At the r2SCAN ΔSCF on r2SCAN+rVV10 geometries level, a surface Co atom (bonded to 9 Co, and to Si of the adsorbate; 0.1 Å below the adsorbate-free surface's top heavy atom) beside reacted SiCl4 (split into Cl2Si (on Co) and 2 × Cl (on Co)) on bare (0001)-oriented cobalt surface (adsorption density 1.19 nm⁻²) (remark: its lab check passed, but had no case like this; other products may be lower; about the mean of a spin-split line) shows a core-level Co 2p3/2 binding-energy shift (relative to the substrate's own line) of 0.02 eV, an initial-state part of the Co 2p3/2 shift (relative to the substrate's own line) of -0.16 eV and a final-state (screening) part of the Co 2p3/2 shift (relative to the substrate's own line) of 0.18 eV.